Computed values

orthorhombic Au3Cu4 (No. 44), +1% (001) biaxial strain
functional: PBE
electronic density of states near the Fermi level (within about 0.2 eV): 0.275 states/eV per atom

ZrO2 (P42/nmc)
functional: GW (G0W0@LDA)
calculated bandgap: 5.69 eV
measured: band gap = 5.8 eV (tetragonal)

half-Heusler VFeSb, at the lattice parameters of NbFeSb
functional: SevenNet-l3i5 (machine-learned potential)
stiffness matrix element C11: 188.8 GPa
stiffness matrix element C12: 52.67 GPa
stiffness matrix element C44: -14.36 GPa

In2GaAs3 (P3m1)
functional: PET-MAD-S 1.6 (machine-learned potential)
polycrystalline shear modulus in the Voigt-Reuss-Hill approximation: 28.85 GPa
polycrystalline Young's modulus (Hill): 74.14 GPa
stiffness matrix element C11: 99.41 GPa
stiffness matrix element C12: 38.22 GPa
stiffness matrix element C13: 31.73 GPa
stiffness matrix element C33: 114.7 GPa

CaSrHfTiO6 (Pmm2)
functional: PBEsol
remark: doubtful
c-axis length: 4.152 Å

Al2PAs (R3m)
functional: r2SCAN
remark: doubtful: it includes the strain energy of another functional's geometry
heat of formation: -0.69 eV/atom

orthorhombic ordered Au3Sn0.5Ge0.5 (No. 25)
functional: PBEsol
electronic density of states near the Fermi level (within about 0.2 eV): 0.279 states/eV per atom

β-tridymite SiO2 (No. 194), +2% (0001) biaxial strain
functional: non-SCC DFTB (tight binding)
strain energy: 11.80 meV atom⁻¹
direction-averaged in-plane stress σip (positive for tension): 5.754 GPa

monoclinic ordered In0.75Ga0.25P0.5As0.5 (No. 8), +1.6% biaxial (010) strain at constant perpendicular cell length
functional: PBE
average nearest-neighbour interatomic distance: 2.552 Å
shortest center-to-vertex distance in the As coordination polyhedron: 2.556 Å
longest As–neighbour distance in the first coordination sphere: 2.699 Å

GeBiSbTe4, two-dimensional (2D) nanosheet
functional: WC
remark: doubtful
electron affinity (EA): 4.27 eV

tetragonal GdNi9Si4 (No. 140)
functional: PBE+U
mean atomic volume: 12.3 Å3/atom

orthorhombic ZnSnO2 (No. 74), under 6 GPa pressure
functional: PBEsol
calculated Eg^dir: 0.767 eV

tetragonal PbZnSnSe4 (No. 82)
functional: PBEsol
heat of formation: -0.35 eV/atom

monoclinic ordered Cd0.5Zn0.5WO4 (No. 3)
functional: CHGNet 0.3.0 (machine-learned potential)
lowest optical phonon frequency at Γ (imaginary shown as negative): 66.14 cm^-1

InFeNP (Pmm2)
functional: rev-vdW-DF2
electronic density of states near the Fermi level (within about 0.2 eV): 0.489 states/eV per atom

Ni2GeSi (Pmc21), +3% biaxial strain in the (001) plane
functional: PBE+rVV10L
electronic density of states near the Fermi level (within about 0.2 eV): 0.354 states/eV per atom
strain energy: 15.99 meV atom⁻¹
direction-averaged in-plane stress σip (positive for tension): 6.234 GPa

monoclinic HfSSe (No. 12)
functional: LDA
remark: doubtful: the gap is so narrow that the bands may be inverted
CBM effective mass: 0.40 m_0

TaVNb2S8, two-dimensional (2D) nanosheet, +1.2% in-plane biaxial strain
functional: WC
net magnetic moment μ: 0.14 μ_B/atom

rhombohedral ZnSiN2 (No. 160)
functional: GW (G0W0@PBE)
calculated Eg^dir: 1.807 eV

orthorhombic Cd2SnMgO4 (No. 25), +0.8% (001) biaxial strain
functional: PBE0@PBE
calculated Eg^dir: 3.253 eV

KNaAl2Te4 (I422), -1.5% uniaxial strain along [001]
functional: r2SCAN
mean atomic volume: 30.9 Å3/atom

trigonal WSSe (No. 156), at the lattice parameters of GeSSe
functional: LDA
electronic density of states near the Fermi level (within about 0.2 eV): 0.397 states/eV per atom
average electron speed at the Fermi level: 2.648 10⁵ m/s

monoclinic LaSc2AlN4 (No. 10)
functional: r2SCAN
Debye temperature ΘD from the average sound velocity: 612.0 K

Fe3CoNi3 (Cm)
functional: EAM (force field)
polycrystalline shear modulus in the Voigt-Reuss-Hill approximation: 51.93 GPa
polycrystalline Young's modulus (Hill): 139.3 GPa
νH: 0.341
vL (polycrystal): 5.036 km/s
transverse acoustic velocity vT in polycrystalline form: 2.471 km/s
Debye temperature ΘD from the average sound velocity: 369.0 K